HSEsol predicts that the (111) Ni3Rh surface (space group Pm-3m, no. 221) (4.1 Å film) (remark: doubtful: the run may have ended in a false, metastable or unconverged electronic or spin state) has a work function of 4.8 eV.